First-principles data

compound; space group; system; functional; surface formation energy [J m-2]
Ni2Ru; Immm; (1 1 0) surface plane; r2SCAN; 2.20
Sr6Nb2O11; P1; (1 0 -2) surface plane; r2SCAN+rVV10; 1.19
CuAgZn2; Fm-3m; (211) surface; r2SCAN; 1.11
CrAl7; Fm-3m; (110) surface; r2SCAN; 1.17